Pt(111)/wz-Al$_{0.67}$Sc$_{0.33}$N(0001)/Pt(111) heterostructure under short-circuit conditions, 8 cation planes thick, ordered alloy with zigzag chains of the rarer cation, fcc Pt strained to fit the film, abrupt single-domain model, with 2/3 N added for each outermost cation at its top interface, polarized toward the top interface, at the interface that the polarization points toward by r2SCAN+rVV10 (remark: not checked against measurements) -> areal density of contacts from the film's N to the electrode's Pt 21.7 per nm², shortest length of contacts from the film's N to the electrode's Pt 1.98 Å, mean length of contacts from the film's N to the electrode's Pt 2.01 Å, areal density of contacts from the film's Sc to the electrode's Pt 10.9 per nm², shortest length of contacts from the film's Sc to the electrode's Pt 2.87 Å, mean length of contacts from the film's Sc to the electrode's Pt 3.16 Å